Computed values

* Hf$_4$ZnInC$_2$ (P$\bar{6}$m2), neutral $\mathrm{Zn_{Hf}}$ defect (site 1 of 2), 32 atoms/cell: DFT-r2SCAN DOS near E$_F$ (about ±0.4 eV) 0.451 states/eV per atom
* AuHS (Aem2), neutral $\mathrm{S_{Au}}$ defect, 48 atoms/cell: rVV10 (remark: doubtful) theoretical width of the largest electronic gap close to E$_F$ 1.739 eV